Compound  Symmetry  System  Functional  Remark  Result
monoclinic HfO$_2$  P2$_1$/c, monoclinic  O vacancy defect paired with Al substituting for Hf, lowest formation energy configuration for each q  DFT (r2SCAN)  not checked against measurements  lowest principal value of the elastic dipole (positive if it expands the crystal) (charge +1, Fermi level at the valence band top) -13.0 eV; middle principal value of the elastic dipole (positive if it expands the crystal) (charge +1, Fermi level at the valence band top) -5.6 eV; highest principal value of the elastic dipole (positive if it expands the crystal) (charge +1, Fermi level at the valence band top) -0.2 eV
4H-CSi  -  H at an interstitial site paired with a C interstitial, lowest formation energy configuration for each q  hybrid DFT (HSE06)  not checked against measurements  lowest principal value of the elastic dipole (positive if it expands the crystal) (charge -1, Fermi level at the valence band top) 10.4 eV; middle principal value of the elastic dipole (positive if it expands the crystal) (charge -1, Fermi level at the valence band top) 19.1 eV; highest principal value of the elastic dipole (positive if it expands the crystal) (charge -1, Fermi level at the valence band top) 29.1 eV